{"formula": "ordered LuSi₀.₅Ge₀.₅S", "sg": "P4̄m2, no. 115", "xc": "r2SCAN+SOC", "volume [Å³/atom]": 19.2}
{"formula": "wurtzite magnesium telluride", "case": "uniaxially strained by -1% along [112̄0]", "xc": "DFT-HSE06", "theoretical E_gap [eV]": 3.29, "experimental value": "unstrained MgTe (β, wurtzite, P63mc): band gap 3.49 eV (direct)"}
{"formula": "Ti₃Cu₂NiGaAl₂", "sg": "Amm2, no. 38", "xc": "DFT-r2SCAN", "density ρ [g/cc]": 5.900, "mean nearest-neighbour distance [angstrom]": 2.514, "unit-cell edge length a [angstrom]": 3.116, "cell length b [angstrom]": 11.87, "c [angstrom]": 6.895, "⟨d_NN⟩ (Cu site, 11-fold coordination) [angstrom]": 2.700}
{"formula": "Ti₃V₃Al₂C₄", "sg": "P3̄m1, no. 164", "xc": "PET-MAD-S 1.6 (machine-learned potential)", "softest optical mode frequency at q = 0 (negative if unstable) [cm-1]": 82.20}
{"formula": "Ca₂Y₄SO₇", "sg": "R3m, no. 160", "case": "same cell size and shape as Ca₂In₄SO₇", "xc": "DFT-PBEsol", "softest optical mode frequency at q = 0 (negative if unstable) [cm-1]": 49.78, "average high-frequency dielectric constant": 4.266, "n_avg (long-wavelength limit, mean over directions)": 2.065, "extraordinary minus ordinary refractive index": 0.017}
{"formula": "LaNdRh₄Pt₆", "sg": "Immm, no. 71", "xc": "PET-OMat-S (machine-learned potential)", "formation enthalpy [eV atom⁻¹]": -0.61}
{"formula": "ordered Rb₂Sr₂As₀.₅P₀.₅Bi", "sg": "I4mm, no. 107", "xc": "evGW0@r2SCAN", "theoretical E_gap [eV]": 1.70}
{"formula": "Sc₂ZnGeN₄", "sg": "I4̄, no. 82", "xc": "DFT-HSE06", "formation enthalpy [eV atom⁻¹]": -0.95}
{"formula": "ordered Mg₀.₂₅Hg₀.₇₅S₀.₂₅Se₀.₅Te₀.₂₅", "sg": "Cm, no. 8", "case": "biaxial ε_∥ = -1.2%, (100) plane", "xc": "DFT-r2SCAN", "strain energy E_s [meV per atom]": 2.094, "avg. in-plane stress (+ = tension) [GPa]": -0.963}
{"formula": "ordered InAs₀.₈₇₅Sb₀.₁₂₅", "sg": "P4̄m2, no. 115", "xc": "DFT-HSE06", "theoretical minimum direct band gap [eV]": 0.278}
{"formula": "ordered Mg₀.₂Zn₀.₈Se", "sg": "I4̄, no. 82", "xc": "PET-OMAD-S (machine-learned potential)", "remark": "without LO-TO splitting", "highest Γ-point phonon frequency [cm-1]": 285}
{"formula": "ordered Cu₂HgSi₀.₅Ge₀.₅S₄", "sg": "Pm, no. 6", "case": "uniaxially strained by +1% along [100]", "xc": "DFT-HSE06", "theoretical minimum direct band gap [eV]": 1.454, "strain energy E_s [meV per atom]": 0.723, "applied uniaxial stress (σ > 0 for tension) [GPa]": 1.165}
{"formula": "CaF2-type nickel disilicide", "case": "biaxial ε_∥ = -0.75%, (110) plane", "xc": "DFT-r2SCAN", "ρ(300 K) [μΩ-cm]": 11.4, "experimental value": "unstrained NiSi2 (Fm-3m): resistivity 50 μΩ cm (approximate value, silicide formed at 750 C)"}
{"formula": "KMg₄Sb₃", "sg": "R3̄m, no. 166", "case": "biaxial ε_∥ = +3%, (0001) plane", "xc": "evGW0@r2SCAN", "theoretical E_gap [eV]": 1.40}
{"formula": "BaAu₂In", "sg": "R3̄m, no. 166", "xc": "PET-OMat-S (machine-learned potential)", "isotropic shear modulus μ (Hill approximation) [GPa]": 14.49, "VRH Young's modulus [GPa]": 39.21, "elastic stiffness constant C11 [GPa]": 76.01, "elastic stiffness constant C12 [GPa]": 45.03, "elastic stiffness constant C13 [GPa]": 32.28, "elastic stiffness constant C33 [GPa]": 48.40}
{"formula": "Hf2Sn", "sg": "Cmmm", "case": "+2% biaxial strain in the (100) plane", "xc": "DFT (LDA)", "volume [Å³/atom]": 20.7}
{"formula": "Rb₄HCl₃", "sg": "Cmmm, no. 65", "case": "external pressure of 2 GPa", "xc": "PBEsol+D3(BJ)", "theoretical E_gap [eV]": 3.82}
{"formula": "HP1-SiS2", "sg": "P21/c", "case": "+0.8% uniaxial strain along [010]", "xc": "HSE06+D3", "theoretical E_gap [eV]": 4.33}
{"formula": "ordered Mg₀.₅Cd₀.₅S", "sg": "R3m, no. 160", "case": "external pressure of 3 GPa", "xc": "PET-MAD-S 1.6+D3(BJ) (machine-learned potential)", "lattice thermal conductivity at room temperature, averaged over x, y and z [W m⁻¹ K⁻¹]": 9.059, "in-plane (⊥ c) lattice thermal conductivity at room temperature [W m⁻¹ K⁻¹]": 10.21, "lattice thermal conductivity in the c direction at room temperature [W m⁻¹ K⁻¹]": 6.761, "isotropic average of the lattice thermal conductivity tensor at room temperature in the absence of isotopic disorder [W m⁻¹ K⁻¹]": 9.291}
{"formula": "RaNiBr₆", "sg": "R3̄m, no. 166", "case": "same cell size and shape as RaPdBr₆", "xc": "DFT-PBEsol", "electronic DOS in a window of about ±0.2 eV centered on the Fermi energy [states/eV per atom]": 0.434}
{"formula": "V5Ir", "sg": "Cmmm", "xc": "SG4", "electronic DOS in a window of about ±0.2 eV centered on the Fermi energy [states/eV per atom]": 0.775}
{"formula": "InAl₅As₃Sb₃", "sg": "P3m1, no. 156", "xc": "DFT-HSE06", "theoretical E_gap [eV]": 1.04}
{"formula": "TlGa₂Al₃As₆", "sg": "P3m1, no. 156", "xc": "DFT-r2SCAN", "remark": "without LO-TO splitting", "highest Γ-point phonon frequency [cm-1]": 378}
{"formula": "ZnHfN₂", "sg": "I4̄2d, no. 122", "xc": "DFT-PBEsol", "formation enthalpy [eV atom⁻¹]": -1.00}